## AlCdSbTe [Cc, monoclinic]
HSEsol results
net magnetization: 0.00 μB per atom

## Al₂PbTe₄ [P4/nbm, tetragonal], (2 1 0) surface
r²SCAN+rVV10 results
remark: perhaps lowered by a distortion
surface energy σ: 0.29 J/m2

## HfGdB₄ [P6/mmm, hexagonal]
r2SCAN results
1/α at 30.4 nm (TDDFT): 13.8 nm
1/α at 58.4 nm (TDDFT): 11.0 nm
TD-DFT reflectivity R at λ = 30.4 nm: 1.73 %
TD-DFT reflectivity R at λ = 58.4 nm: 12.8 %

## Bi₄Ca₃O₁₂ [Im3̄m, cubic]
r2SCAN results
current spin polarisation (positive for majority spin): 0.00 %
ħω_p (minimum over directions): 3.04 eV
maximum plasma frequency over all directions: 3.04 eV
bulk resistivity times mean free path, ρ0λ: 46.1 10⁻¹⁶ Ω m²
ρλ along the best axis: 46.1 10⁻¹⁶ Ω m²
highest ρλ among the transport axes: 46.1 10⁻¹⁶ Ω m²

## Ag₅YBa₂Se₆ [C2/m, monoclinic]
r2SCAN results
ρ: 6.32 g/cm3
energy above the convex hull of competing phases: -5 meV per atom
crystal binding energy relative to isolated atoms: 3.88 eV atom⁻¹

## RhLaSbO₆ [P312, trigonal]
r2SCAN results
formation enthalpy: -2.00 eV atom⁻¹

## MnNaRb₂F₆ [I4/mmm, tetragonal]
HSE06 with independent particles, at long wavelengths results
long-wavelength birefringence in the independent-particle approximation with HSE06 bands: 0.043
static refractive index (HSE06, independent-particle approximation): 1.46

## Pt₂Zr₄N [Fd3̄m, cubic]
r²SCAN+rVV10 results
formation enthalpy: -1.33 eV atom⁻¹

## Mg3ZnS4 [P-43m], temperature: 300, mass of: Mg, mass: 65.4
Boltzmann equation in r²SCAN, with Mg's mass set to 65.4 results
average lattice thermal conductivity at room temperature (BTE, r2SCAN) with the atomic mass of one element changed: 24.49 W/(m K)
largest eigenvalue of κ_lat (r2SCAN, phonon BTE, T = 300 K, one element's mass altered): 24.49 W/(m K)
smallest principal component of the lattice thermal conductivity tensor at room temperature from the Boltzmann transport equation with r²SCAN and a modified mass for one element: 24.49 W/(m K)
κ_lat anisotropy ratio (max/min) at room temperature from the r2SCAN phonon BTE with mass substitution on a single element: 1.00
isotopically pure average lattice thermal conductivity at room temperature (r2SCAN, BTE, one element's mass changed): 26.42 W/(m K)
mean relative phonon linewidth at room temperature (BTE, r2SCAN, one element's mass changed): 1.47 %

## CdMgSeS [P3m1, trigonal]
phonons at Γ and the response to a field (r²SCAN+rVV10) results
AMSET input static dielectric constant ε0: 7.8
effective polar optical phonon energy ħω_po: 36 meV

## wurtzite BeO
HSE06, without spin-orbit coupling results
theoretical photodiode band gap: 9.58 eV

## YBO₂Se [Cmc2₁, orthorhombic]
r²SCAN+rVV10 results
formation enthalpy: -2.72 eV atom⁻¹